{"compound": "Bi₁₂SnO₂₀", "space_group": "I23, cubic", "system": "native Bi interstitial (Biᵢ), in the growth that favours it most", "method": "r²SCAN with HSE06 band edges", "remark": "further charges may be stable", "energy of formation for net charge +1 with the electron chemical potential at the VBM [eV]": 1.80}
{"compound": "TaON", "space_group": "C2/m, monoclinic", "system": "substitutional C on the N site (CN), site 4i at 0.26 0 0.15, in the growth that favours it most", "method": "r²SCAN with HSE06 band edges", "remark": "further charges may be stable", "energy of formation for net charge +2 with the electron chemical potential at the VBM [eV]": 0.15}
{"compound": "Ba₂InTaO₆", "space_group": "Fm3̄m, cubic", "system": "substitutional W on the Ta site (WTa), in the growth that favours it most", "method": "r²SCAN with HSE06 band edges", "remark": "further charges may be stable", "energy of formation for net charge +1 with the electron chemical potential at the VBM [eV]": -3.36, "energy of formation for net charge 0 with the electron chemical potential at the VBM [eV]": 0.75, "energy of formation for net charge -1 with the electron chemical potential at the VBM [eV]": 5.35}
{"compound": "wadeite (K₂ZrSi₃O₉)", "system": "substitutional Ba on the K site (BaK), in the growth that favours it most", "method": "r²SCAN with HSE06 band edges", "remark": "further charges may be stable", "energy of formation for net charge 0 with the electron chemical potential at the VBM [eV]": 0.93}